{"formula": "aqueous-phase [Ti(C9H6NO)(OH)3(H2O)]", "case": "distorted octahedral, singlet, ligand bound by 1 phenolic O and 1 ring N; ligand, in any protonation state: 8-hydroxyquinolinate", "xc": "B3LYP-D4/C-PCM with no outer waters", "maximum harmonic vibrational wavenumber [cm-1]": 3832}
{"formula": "adsorbed AlH2 on Al/Rh-terminated RhAl(110)", "xc": "r2SCAN+rVV10//rev-vdW-DF2", "remark": "the same calculation in rev-vdW-DF2 missed its lab check", "E_f relative to Al(s) and H2(g) [eV]": -1.67}
{"formula": "AlEt3 adsorbed on β-Si3N4(0001) with 6.0 NH2 and 6.0 NH per nm²", "case": "not dissociated, surface concentration 0.67E14 cm-2", "xc": "ωB97M-V//r2SCAN+rVV10", "remark": "not checked against measurements; counts from the monomer, though the vapour can be largely dimers", "energy of adsorption, negative when adsorption is favorable [eV]": -1.63}
{"formula": "Cl-atom loss on electron ionization of gaseous IrCl2 (products: IrCl⁺ + Cl + 2 e⁻)", "xc": "CCSD(T)//ωB97X-D3(BJ)", "remark": "not checked against measurements", "thermochemical threshold at 0 K [eV]": 12.99}
{"formula": "polar o-phase (Pca21) ZrO2 (111) film with 5 layers of metal ions and vacuum on both sides", "case": "polar along c, each face carrying 1 × 2 Cl in place of 1 O per 46 Å²", "xc": "r2SCAN+rVV10", "remark": "not checked against measurements; it may have no barrier to the lower form; only metastable", "deviation of the cation interplanar spacing d_1,2 from its bulk value (planes indexed from the surface with positive polarization charge) [%]": 1.0, "deviation of the cation interplanar spacing d_2,3 from its bulk value (planes indexed from the surface with positive polarization charge) [%]": 1.1, "deviation of the cation interplanar spacing d_3,4 from its bulk value (planes indexed from the surface with positive polarization charge) [%]": 1.2, "deviation of the cation interplanar spacing d_4,5 from its bulk value (planes indexed from the surface with positive polarization charge) [%]": 0.9}
{"formula": "amorphous phase of In-Ga-Zn-O with 2:2:1 cation stoichiometry", "case": "Ga atom (bonded to 4 O at 1.85 to 1.88 Å), pristine structure from quench run 2", "xc": "HSE06 on r2SCAN geometries", "remark": "such values missed their lab check; a learned potential made the glass", "⁷¹Ga quadrupole coupling C_Q (eQV_zz/h) [MHz]": 15.9}
{"formula": "gas-phase dissociative ionization e⁻ + CF3C≡CH → CF3⁺ + C2H + 2 e⁻", "case": "parent molecule: 3,3,3-trifluoropropyne", "xc": "B2GP-PLYP-D3(BJ)//ωB97X-D3(BJ)", "remark": "this method's mean absolute error is over its lab check's limit", "thermochemical threshold at 0 K [eV]": 14.46}
{"formula": "V_O + 2H near the interface of a-Al2O3 on bixbyite In2O3(001)", "case": "located in bixbyite-type In2O3 at a distance of 2.4 Å from interface 1", "xc": "HSE", "remark": "one site in one model", "spin-only total magnetic moment of the supercell, charge state 0 [μ_B]": 0.00}